Simulation summary

PBEsol gives the As_C defect (next to 1 Si and 3 Ti) in C2SiTi (space group P3m1, trigonal) (at a (0001) biaxial strain of -1.5% (ordered structure's axes), site fraction 1/16) a length of lattice vector a of 3.131 Å, a c-axis length of 10.93 Å, an average distance from the dopant site to its 4 nearest neighbors of 2.315 Å and a volume change per atom of 2.431 %.
PBE+D3(BJ) predicts that a 2D form of ordered Ge0.5Si0.5P (space group Cm, monoclinic) (layer count 2) has an average nearest-neighbor distance ⟨dNN⟩ of 2.305 Å, a separation of the outermost nuclei along the surface normal of 10.82 Å and an average interlayer spacing of 6.034 Å.
PBE gives Be2CaGe2 (space group P4/nmm, tetragonal) a formation energy from the elements of -0.26 eV/atom.
PBE gives the V_Al (q = 0) defect in ordered Ga0.5Al0.5 (space group C2/m, monoclinic) (Al-rich environment, 36 atoms per supercell) (remark: doubtful: it includes the strain energy of another functional's geometry) an energy of formation of -0.09 eV.
PET-MAD-S 1.6 (machine-learned potential) gives Nb2PdS3Se3 (space group Cm, monoclinic) (remark: doubtful: it includes the strain energy of another functional's geometry) a formation energy from the elements of -0.90 eV/atom.
PBE predicts that the Zn_Al defect (next to 6 Al, 2 Cu and 4 Ni) in Al2CuNi (space group P2/m, monoclinic) (1/16 substitution) (remark: doubtful: it includes the strain energy of another functional's geometry) has a substitution energy E_sub of 0.15 eV.
PBEsol gives α-PbO2-type GeO2(100) surface (film thickness 6.5 Å) an IP of 8.44 eV.
PBE predicts that the (11-20) surface of SnGe2SeTe2 (space group P3m1) (6.3 Å film) has a theoretical Eg of 0.61 eV.
PBE predicts that Fe substituting for Al (next to 11 Al and 4 Pt) in PtCuAl4 (space group Cmme) (1 in 24) has an electronic density of states near the Fermi level (within about 0.4 eV) of 0.427 states/eV per atom, a near-EF spin polarization of -10.36 %, a total spin magnetic moment of the cell of 2.733 μB and a maximum spin magnetic moment on a single atom of 2.777 μB.
r²SCAN predicts that alpha-Fe(110) surface (film thickness 9.9 Å) has an electronic density of states near the Fermi level (within about 0.2 eV) of 0.950 states/eV per atom, a near-EF spin polarization of -72.02 % and a maximum spin magnetic moment on a single atom of 2.951 μB.
HSE06@PBE gives the (110) facet of stishovite (O2Si) (space group P42/mnm, tetragonal) (film thickness 8.9 Å) an IP of 9.10 eV. Measurements on O2Si (amorphous) find an ionisation energy of 9.4 eV.
PBE gives the O_i (q = 0) defect in ordered CdS0.8Se0.2 (space group R3m, rhombohedral) (30 atoms per supercell, pure elements as reference) an energy of formation of 0.12 eV.
optB88-vdW gives GeNiPt3Si3 (space group Pm, monoclinic) an electronic density of states near the Fermi level (within about 0.4 eV) of 0.286 states/eV per atom.
PBEsol predicts that rutile-type F2V(001) surface (film thickness 4.9 Å) has a work function of 2.80 eV.
PBE predicts that ordered Zr0.5Ti0.5Si(010) surface (space group Pmn21, orthorhombic) (film thickness 20.3 Å) has a work function of 2.62 eV.
PBE predicts that MnP-type PtSi(010) surface (film thickness 7.3 Å) has an average nearest-neighbor distance ⟨dNN⟩ of 2.390 Å, a slab thickness between the outermost nuclei of 5.407 Å and a shortest interatomic distance d_min of 2.363 Å.
PBE+D3(BJ) gives Cl4LaRb(11-20) surface (space group R-3m, rhombohedral) (film thickness 5.1 Å) an IP of 6.74 eV.
PBEsol predicts that the (010) surface of Al2B3P5 (space group Cm) (6.8 Å film) has an electron affinity of 4.80 eV.
PBE predicts that the (11-20) surface of CuPt-ordered Ga2PAs (space group R3m) (4.0 Å film) has an average nearest-neighbor distance ⟨dNN⟩ of 2.356 Å, a slab thickness between the outermost nuclei of 2.871 Å and a shortest interatomic distance d_min of 2.309 Å.
r²SCAN gives ordered Mg0.5Zn0.5O(11-20) surface (space group P-6m2, hexagonal) (film thickness 3.5 Å) an electron affinity of 2.99 eV.
PBEsol predicts that rocksalt AsSn (space group Fm-3m, cubic) has a length of lattice vector a of 5.714 Å, a ρ of 6.895 g/cm³, an average nearest-neighbor distance ⟨dNN⟩ of 2.857 Å and an average distance between As and its 6 nearest neighbours of 2.857 Å. In the lab, AsSn (Fm-3m) shows a = 5.725 Å (rock salt).
PET-OMat-S (machine-learned potential) gives AgCo2Cu4(100) surface (space group C2/m, monoclinic) (film thickness 10.5 Å) a specific surface energy of 1.81 J/m2.
PBE gives the V_Y (q = 0) defect in EuSe4Y2 (space group I-42d, tetragonal) (28 atoms per supercell, pure elements as reference) an energy of formation of 4.65 eV.
PBEsol predicts that Al substituting for Zn in K4ZnAs2 (space group R-3m) (1 in 4) (remark: doubtful: the moment doesn't fit the electron count, so bands are partly filled on this k-mesh) has a total spin magnetic moment of the cell of 0.750 μB and a maximum spin magnetic moment on a single atom of 0.029 μB.